r²SCAN predicts that stannite-type silver zinc tin sulfide has a magnetic moment per atom of 0.00 μB/atom.
r2SCAN+rVV10 predicts that Hg2BeTe3 (No. 36) has a flatness of the equilibrium crystal shape of 1.14, a surface area fraction of the dominant form on the equilibrium crystal shape of 29 %, an average surface energy of the equilibrium crystal shape of 0.33 J m-2 and a formation energy of a 5 nm nanoparticle of -0.166 eV/atom.
r2SCAN+rVV10 predicts that Na2Ga4O7 (P-31m) has an incompressibility of 138 GPa.
BEEF-vdW, on RPBE's structures gives a ScAl2B6(0001) slab (No. 191) (slab: large) an energy of adsorption Ead of oxygen at the BEEF-vdW level of -1.07 eV.